Computed values

## trigonal InBAsSb (P3m1)
PW91 results
lowest zone-center optical phonon frequency (negative if imaginary): 44.96 cm-1

## germanium
MACE-MPA-0 (machine-learned potential) results
bulk modulus B0: 74 GPa
observed: bulk modulus = 75 GPa (diamond, single crystal, adiabatic)